Task: estimate the RPBE//r²SCAN+rVV10 result for the reaction Ni(NMe2)* + Cl* + HNMe2(g) → Ni(NMe2)2* + HCl(g) at a top Ni atom (originally bonded to 5 Cl) on NiCl₂(101̄4) slab (in-plane supercell area: 1.44 nm2) (remark: not checked against measurements; its electronic state is in doubt).
Answer: energy change on ligand uptake 1.27 eV

Task: estimate the optB88-vdW//rev-vdW-DF2 result for the reaction MoH2Cp2(g) + 7 SiHCl3(g) → MoSi2(s) + 5 SiCl4(g) + 5 C2H2(g) + 4 H2(g) + HCl(g) (remark: this method missed its lab check, putting depositions too far uphill).
Answer: reaction energy without zero-point or thermal corrections 10.18 eV, reaction free energy at 200 °C with each gas at 1 bar 5.09 eV, reaction free energy at 300 °C with each gas at 1 bar 4.16 eV and reaction free energy at 400 °C with each gas at 1 bar 3.21 eV